First-principles data

crystal	space group	case	theory	result
B19 TiPt	Pmma, orthorhombic	ε_biax = +1% in the (100) plane	MEAM (force field)	E(ε) − E(0) 3.294 meV per atom; avg. in-plane stress (+ = tension) 3.263 GPa
A15 V3Co	-	+2% (110) biaxial strain, out-of-plane dimension fixed	PET-OMat-S (machine-learned potential)	E(ε) − E(0) 13.91 meV per atom; avg. in-plane stress (+ = tension) 8.585 GPa
cubic ZnSe	-	+3.6% [110]/[001] shear strain	WC	E(ε) − E(0) 2.967 meV per atom; shearing stress 1.182 GPa
Au2Co2TeO6	C2/m, monoclinic	ε_biax = +3% in the (010) plane	CHGNet 0.3.0 (machine-learned potential)	E(ε) − E(0) 9.053 meV per atom; avg. in-plane stress (+ = tension) 3.447 GPa
Rb2MnBr4	Fmmm, orthorhombic	under uniaxial strain of +2% in the [001] direction, other dimensions fixed	SevenNet-l3i5 (machine-learned potential)	E(ε) − E(0) 1.207 meV per atom; stress along the uniaxial loading direction (positive for tension) 0.516 GPa
ZrHfSe2Te2	P2/m	-1.5% uniaxial strain along [100]	DFT-LDA	E(ε) − E(0) 0.977 meV per atom; stress along the uniaxial loading direction (positive for tension) -0.834 GPa
Chevrel-phase Mo3S4	-	uniaxial strain ∥ [1-100]: -2.25%	CHGNet 0.3.0 (machine-learned potential)	E(ε) − E(0) 0.766 meV per atom; stress along the uniaxial loading direction (positive for tension) -0.488 GPa
Sb4Se3	R-3m	+3% biaxial strain in the (0001) plane, other dimensions held	PET-OMAD-S+D3(BJ) (machine-learned potential)	E(ε) − E(0) 14.58 meV per atom; avg. in-plane stress (+ = tension) 2.910 GPa